Calculated properties

HSE06 band edges on the r2SCAN+rVV10 line-up gives a tetragonal P4mm BaTiO3(001) ferroelectric capacitor with Pt(001) electrodes under short-circuit boundary conditions (16 cation planes thick, ending in TiO2 below and BaO above, fcc Pt strained to fit the film, abrupt single-domain model, polarized toward the top interface) (remark: this method missed its lab check) an electron barrier (interface that the polarization points away from) of 0.85 eV, an electron barrier (interface that the polarization points toward) of 1.46 eV, a hole barrier (interface that the polarization points away from) of 2.49 eV and a hole barrier (interface that the polarization points toward) of 1.89 eV.
PBEsol on r2SCAN+rVV10 geometries predicts that a short-circuited LaNiO3/BaTiO3/LaNiO3 (001) capacitor with a tetragonal P4mm film and NiO2-terminated electrodes (17-cation-layer film, BaO termination, LaNiO3 (cubic perovskite) strained to the film lattice, abrupt monodomain model) (remark: the same calculation in HSE06 missed its lab check; sensitive to spin; a band edge is near the Fermi level in r2SCAN+rVV10, so carriers may spill into the film) has an electron barrier (interface that the polarization points away from) of 1.66 eV, an electron barrier (interface that the polarization points toward) of 1.15 eV, a hole barrier (interface that the polarization points away from) of 0.14 eV and a hole barrier (interface that the polarization points toward) of 0.66 eV.
r2SCAN+rVV10 predicts that a tetragonal P4mm KNbO3(001) ferroelectric capacitor with Pt(001) electrodes under short-circuit boundary conditions (17 cation planes thick, ending in NbO2, fcc Pt strained to fit the film, abrupt single-domain model) (remark: the same calculation in HSE06 missed its lab check; sensitive to the k-mesh; carriers spilled into the film in r2SCAN+rVV10, so barriers and fields reflect a pinned band edge, not the interface) has an electron barrier (interface that the polarization points away from) of 0.05 eV, an electron barrier (interface that the polarization points toward) of -0.48 eV, a hole barrier (interface that the polarization points away from) of 1.93 eV and a hole barrier (interface that the polarization points toward) of 2.45 eV.
LDA on r2SCAN+rVV10 geometries predicts that a ferroelectric o-phase (Pca21) Hf0.5Zr0.5O2 (001) layer between two grounded Mo (110) contacts (8-cation-layer ordered-alloy film, bcc-Mo electrodes strained to the film lattice, monodomain, sharp interfaces, P relative to cubic fluorite, topmost cation layer fully substituted with Y, 1/2 O vacancies at the top interface per cation in that layer, P pointing toward the top electrode) (remark: the same calculation in HSE06 missed its lab check) has an electron barrier (interface that the polarization points away from) of 1.21 eV, an electron barrier (interface that the polarization points toward) of 0.64 eV, a hole barrier (interface that the polarization points away from) of 2.75 eV and a hole barrier (interface that the polarization points toward) of 3.32 eV.
r2SCAN+rVV10 gives a wurtzite Al0.67Sc0.33N(0001) thin-film capacitor with its top and bottom Ta(111) electrodes shorted together (8 cation planes thick, ordered alloy with zigzag chains of the rarer cation, bcc Ta strained to fit the film, single domain) (remark: the same calculation in HSE06 missed its lab check; the electrode is strained by up to 5.3%; an electrode reconstructed; an interface reacted) an electron barrier (interface that the polarization points away from) of 1.06 eV, an electron barrier (interface that the polarization points toward) of 0.60 eV, a hole barrier (interface that the polarization points away from) of 2.07 eV and a hole barrier (interface that the polarization points toward) of 2.54 eV.
RPBE on r2SCAN+rVV10 geometries gives (001)-oriented polar orthorhombic HfO2 (space group Pca2_1) between short-circuited tantalum-terminated TaC(111) electrodes (NaCl-type TaC strained onto a film of 8 cation planes, sharp-interface monodomain model, polarization relative to the cubic CaF₂-type structure) (remark: the same calculation in HSE06 missed its lab check) an electron barrier (interface that the polarization points away from) of 1.29 eV, an electron barrier (interface that the polarization points toward) of 1.89 eV, a hole barrier (interface that the polarization points away from) of 3.31 eV and a hole barrier (interface that the polarization points toward) of 2.72 eV.
PBEsol on r2SCAN+rVV10 geometries predicts that a short-circuited SrIrO3/BaTiO3/SrIrO3 (001) capacitor with a tetragonal P4mm film and SrO-terminated electrodes (17-cation-layer film, TiO2 termination, SrIrO3 (cubic perovskite) strained to the film lattice, abrupt monodomain model) (remark: the same calculation in HSE06 missed its lab check; a band edge may be pinned at the Fermi level) has an electron barrier (interface that the polarization points away from) of 0.77 eV, an electron barrier (interface that the polarization points toward) of 0.21 eV, a hole barrier (interface that the polarization points away from) of 1.04 eV and a hole barrier (interface that the polarization points toward) of 1.60 eV.
HSE06 band edges on the r2SCAN+rVV10 line-up predicts that a tetragonal P4mm BaTiO3(001) ferroelectric capacitor with Ir(001) electrodes under short-circuit boundary conditions (17 cation planes thick, ending in TiO2, fcc Ir strained to fit the film, abrupt single-domain model) (remark: this method missed its lab check; carriers spilled into the film in r2SCAN+rVV10, so barriers and fields reflect a pinned band edge, not the interface) has an electron barrier (interface that the polarization points away from) of 0.75 eV, an electron barrier (interface that the polarization points toward) of 0.05 eV, a hole barrier (interface that the polarization points away from) of 2.56 eV and a hole barrier (interface that the polarization points toward) of 3.26 eV.
TASK on r2SCAN+rVV10 geometries gives a shorted capacitor of tetragonal (P4mm) BaTiO3 (001) between Pd(001) electrodes (17 cation planes thick, ending in BaO, fcc Pd strained to fit the film, abrupt single-domain model) (remark: the same calculation in HSE06 missed its lab check) an electron barrier (interface that the polarization points away from) of 1.47 eV, an electron barrier (interface that the polarization points toward) of 1.08 eV, a hole barrier (interface that the polarization points away from) of 1.15 eV and a hole barrier (interface that the polarization points toward) of 1.54 eV.
RPBE on r2SCAN+rVV10 geometries gives a ferroelectric o-phase (Pca21) Hf0.5Zr0.5O2 (001) layer between two grounded Pt (110) contacts (8-cation-layer film, cation-ordered, fcc Pt electrodes strained to the film's lattice, monodomain, sharp interfaces, polarization referenced to the cubic fluorite phase) (remark: the same calculation in HSE06 missed its lab check; the electrode is strained by up to 5.7%; an electrode reconstructed) an electron barrier (interface that the polarization points away from) of 2.35 eV, an electron barrier (interface that the polarization points toward) of 2.81 eV, a hole barrier (interface that the polarization points away from) of 1.81 eV and a hole barrier (interface that the polarization points toward) of 1.35 eV.
self-consistent HSE06 on r2SCAN+rVV10 geometries gives a shorted capacitor of polar (Pca21) HfO2 (001) between Pt(111) electrodes (8 cation planes thick, fcc Pt strained to fit the film, abrupt single-domain model, polarization counted from cubic fluorite) (remark: the same calculation in HSE06 missed its lab check; the electrode is strained by up to 6.2%; an electrode reconstructed; a hybrid is unreliable in the metal) an electron barrier (interface that the polarization points away from) of 3.64 eV, an electron barrier (interface that the polarization points toward) of 3.83 eV, a hole barrier (interface that the polarization points away from) of 2.51 eV and a hole barrier (interface that the polarization points toward) of 2.33 eV.
HSE06 band edges on the r2SCAN+rVV10 line-up gives a wurtzite Al0.67Sc0.33N(0001) thin-film capacitor with its top and bottom Al(111) electrodes shorted together (8 cation planes thick, ordered alloy with zigzag chains of the rarer cation, fcc Al strained to fit the film, abrupt single-domain model, with 1/3 F added for each outermost cation at its top interface, polarized toward the top interface) (remark: this method missed its lab check; an electrode reconstructed) an electron barrier (interface that the polarization points away from) of 1.11 eV, an electron barrier (interface that the polarization points toward) of 1.04 eV, a hole barrier (interface that the polarization points away from) of 3.01 eV and a hole barrier (interface that the polarization points toward) of 3.08 eV.
r2SCAN+rVV10 gives a ferroelectric o-phase (Pca21) Hf0.5Zr0.5O2 (001) layer between two grounded W (110) contacts (t = 8 cation layers, cation-ordered, W (bcc) strained to lattice-match the film, abrupt monodomain model, P = 0 for cubic fluorite, upper interface with Al on every outermost cation site and 1/2 V_O per site, P down (away from the upper interface)) (remark: the same calculation in HSE06 missed its lab check) an electron barrier (interface that the polarization points away from) of 2.42 eV, an electron barrier (interface that the polarization points toward) of 2.00 eV, a hole barrier (interface that the polarization points away from) of 2.22 eV and a hole barrier (interface that the polarization points toward) of 2.64 eV.
PBEsol on r2SCAN+rVV10 geometries predicts that a short-circuited SrVO3/KNbO3/SrVO3 (001) capacitor with a tetragonal P4mm film and VO2-terminated electrodes (17-cation-layer film, KO termination, SrVO3 (cubic perovskite) strained to the film lattice, abrupt monodomain model) (remark: the same calculation in HSE06 missed its lab check; sensitive to the k-mesh; sensitive to spin; carriers spilled into the film in r2SCAN+rVV10, so barriers and fields reflect a pinned band edge, not the interface) has an electron barrier (interface that the polarization points away from) of -0.04 eV, an electron barrier (interface that the polarization points toward) of -0.22 eV, a hole barrier (interface that the polarization points away from) of 1.59 eV and a hole barrier (interface that the polarization points toward) of 1.77 eV.
PBEsol on r2SCAN+rVV10 geometries predicts that a shorted capacitor of tetragonal (P4mm) PbTiO3 (001) between MoO2-ended SrMoO3(001) electrodes (17 cation planes thick, ending in PbO, cubic perovskite SrMoO3 strained to fit the film, abrupt single-domain model) (remark: the same calculation in HSE06 missed its lab check; sensitive to the k-mesh; carriers spilled into the film in r2SCAN+rVV10, so barriers and fields reflect a pinned band edge, not the interface) has an electron barrier (interface that the polarization points away from) of 0.24 eV, an electron barrier (interface that the polarization points toward) of -0.59 eV, a hole barrier (interface that the polarization points away from) of 1.40 eV and a hole barrier (interface that the polarization points toward) of 2.24 eV.
RPBE on r2SCAN+rVV10 geometries gives a shorted capacitor of polar (Pca21) Hf0.5Zr0.5O2 (001) between IrAl(110) electrodes (8 cation planes thick, ordered alloy, CsCl-type IrAl strained to fit the film, abrupt single-domain model, polarization counted from cubic fluorite) (remark: the same calculation in HSE06 missed its lab check) an electron barrier (interface that the polarization points away from) of 1.98 eV, an electron barrier (interface that the polarization points toward) of 1.99 eV, a hole barrier (interface that the polarization points away from) of 2.19 eV and a hole barrier (interface that the polarization points toward) of 2.18 eV.
RPBE on r2SCAN+rVV10 geometries gives a shorted capacitor of polar (Pca21) Hf0.5Zr0.5O2 (001) on Ti-ended TiN(111) and under W(110) (8 cation planes thick, ordered alloy, rock-salt TiN and bcc W strained to fit the film, abrupt single-domain model, polarization counted from cubic fluorite, polarized toward the top interface) (remark: the same calculation in HSE06 missed its lab check) an electron barrier (interface that the polarization points away from) of 0.99 eV, an electron barrier (interface that the polarization points toward) of 1.68 eV, a hole barrier (interface that the polarization points away from) of 3.19 eV and a hole barrier (interface that the polarization points toward) of 2.50 eV.
HSE06 band edges on the r2SCAN+rVV10 line-up gives a shorted capacitor of polar (Pca21) Hf0.5Zr0.5O2 (001) between Ti-ended TiN(111) electrodes (8 cation planes thick, ordered alloy, rock-salt TiN strained to fit the film, abrupt single-domain model, polarization counted from cubic fluorite, with 1/6 O removed for each outermost cation at its top interface, polarized away from the top interface) (remark: this method missed its lab check; the film became distorted at an interface) an electron barrier (interface that the polarization points away from) of 1.24 eV, an electron barrier (interface that the polarization points toward) of 0.93 eV, a hole barrier (interface that the polarization points away from) of 4.50 eV and a hole barrier (interface that the polarization points toward) of 4.81 eV.
LDA on r2SCAN+rVV10 geometries predicts that a shorted ferroelectric capacitor with P4mm BaTiO3(001) meeting the terminal Ni plane of NiAl(001) at both interfaces (16 cation planes thick, ending in TiO2 below and BaO above, CsCl-type NiAl strained to fit the film, abrupt single-domain model, polarized toward the top interface) (remark: the same calculation in HSE06 missed its lab check; a band edge is near the Fermi level in r2SCAN+rVV10, so carriers may spill into the film) has an electron barrier (interface that the polarization points away from) of 0.15 eV, an electron barrier (interface that the polarization points toward) of 0.09 eV, a hole barrier (interface that the polarization points away from) of 1.62 eV and a hole barrier (interface that the polarization points toward) of 1.69 eV.
HSE06 band edges on the r2SCAN+rVV10 line-up predicts that a shorted capacitor of polar (Pca21) Hf0.5Zr0.5O2 (111) between Ru(0001) electrodes (6 cation planes thick, ordered alloy, hcp Ru strained to fit the film, abrupt single-domain model, polarization counted from cubic fluorite, with 1/2 F added for each outermost cation at its top interface, polarized toward the top interface) (remark: this method missed its lab check) has an electron barrier (interface that the polarization points away from) of 2.31 eV, an electron barrier (interface that the polarization points toward) of 2.56 eV, a hole barrier (interface that the polarization points away from) of 3.48 eV and a hole barrier (interface that the polarization points toward) of 3.23 eV.
PBEsol on r2SCAN+rVV10 geometries predicts that a shorted capacitor of tetragonal (P4mm) PbTiO3 (001) between SrO-ended SrRuO3(001) electrodes (17 cation planes thick, ending in TiO2, cubic perovskite SrRuO3 strained to fit the film, abrupt single-domain model, with Hf in place of all the outermost cations at its top interface, polarized toward the top interface) (remark: the same calculation in HSE06 missed its lab check; sensitive to spin; a band edge is near the Fermi level in r2SCAN+rVV10, so carriers may spill into the film) has an electron barrier (interface that the polarization points away from) of 1.30 eV, an electron barrier (interface that the polarization points toward) of -0.08 eV, a hole barrier (interface that the polarization points away from) of 0.31 eV and a hole barrier (interface that the polarization points toward) of 1.69 eV.
HSE06 band edges on the r2SCAN+rVV10 line-up gives a polar o-phase (Pca21) ZrO2 (001) layer between two grounded Ni-terminated NiSi2 (001) contacts (single-domain film of 8 cation layers, abrupt interfaces, fluorite NiSi2 coherently strained to the film, cubic fluorite as the polarization reference) (remark: this method missed its lab check; the electrode is strained by up to 5.8%) an electron barrier (interface that the polarization points away from) of 2.81 eV, an electron barrier (interface that the polarization points toward) of 2.94 eV, a hole barrier (interface that the polarization points away from) of 2.71 eV and a hole barrier (interface that the polarization points toward) of 2.58 eV.
LDA on r2SCAN+rVV10 geometries gives a TiN(001)/P4mm-KNbO3(001)/TiN(001) capacitor under short-circuit boundary conditions (17 cation planes thick, ending in NbO2, rock-salt TiN strained to fit the film, abrupt single-domain model) (remark: the same calculation in HSE06 missed its lab check; the electrode is strained by up to 6.0%; sensitive to the k-mesh; carriers spilled into the film in r2SCAN+rVV10, so barriers and fields reflect a pinned band edge, not the interface) an electron barrier (interface that the polarization points away from) of -0.39 eV, an electron barrier (interface that the polarization points toward) of -0.40 eV, a hole barrier (interface that the polarization points away from) of 1.91 eV and a hole barrier (interface that the polarization points toward) of 1.92 eV.
HSE06 band edges on the r2SCAN+rVV10 line-up predicts that a shorted capacitor of polar (Pca21) ZrO2 (111) between Cu(111) electrodes (6 cation planes thick, fcc Cu strained to fit the film, abrupt single-domain model, polarization counted from cubic fluorite) (remark: this method missed its lab check; the electrode is strained by up to 5.3%) has an electron barrier (interface that the polarization points away from) of 1.90 eV, an electron barrier (interface that the polarization points toward) of 1.76 eV, a hole barrier (interface that the polarization points away from) of 3.64 eV and a hole barrier (interface that the polarization points toward) of 3.77 eV.